Pd$_3$Co$_3$Sn$_2$ (space group R-3m, #166) by PBEsol => density of states within about 0.2 eV of the Fermi level 1.202 states/eV per atom, spin polarisation near the Fermi level -65.11 %, largest spin moment on one atom 1.761 μB
Zn2CdO3 (space group Cmc21), +3% biaxial strain in the (001) plane by PET-OMat-S+D3(BJ) (machine-learned potential) (remark: without LO-TO splitting) => highest zone-center phonon 496 cm⁻¹
As2Sb2S3Te3 (space group Cm) by LDA (remark: doubtful: the gap is so narrow that the bands may be inverted) => hole mass (harmonic mean over directions) 0.501 m_e
titanium nitride fluoride (space group F-43m, #216) by vdW-DF-C09 => formation energy -2.3 eV per atom